First-principles data

- CaMnO3 [Pnma], (210) surface: r2SCAN+U specific surface energy 1.60 J/m²
- NbV₃Mn₆(100) surface [P4/mmm, No. 123]: DFT-r2SCAN specific surface energy 2.04 J/m²
- Ce₃HfO₈(111) surface [Pm3̄m, No. 221]: DFT-r2SCAN specific surface energy 0.83 J/m²
- Ti₂Mn₃Al(101̄0) surface [P6₃/mmc, No. 194]: DFT-r2SCAN specific surface energy 2.04 J/m²
- MnWN₂(101̄4) surface [P6₃/mmc, No. 194]: DFT-r2SCAN (remark: perhaps lowered by a distortion) specific surface energy 2.32 J/m²
- Mn₃Sn(110) surface [Pm3̄m, No. 221]: DFT-r2SCAN specific surface energy 1.22 J/m²
- SrCaFeNbO6 [Cc], (112) surface: DFT-r2SCAN specific surface energy 1.18 J/m²
- BeWN₂(0001) surface [R3m, No. 160]: DFT-r2SCAN (remark: may be polar) specific surface energy 2.37 J/m²
- Ti₃CrSn₈(001) surface [C2, No. 5]: DFT-r2SCAN specific surface energy 0.86 J/m²
- TmFePd₆(001) surface [P4/mmm, No. 123]: DFT-r2SCAN specific surface energy 1.77 J/m²
- Fe₃Ni(101̄2) surface [P6₃/mmc, No. 194]: DFT-r2SCAN (remark: perhaps lowered by a distortion) specific surface energy 2.31 J/m²
- KSnAs(101̄1) surface [P6₃mc, No. 186]: r2SCAN+rVV10 (remark: may be polar) specific surface energy 0.63 J/m²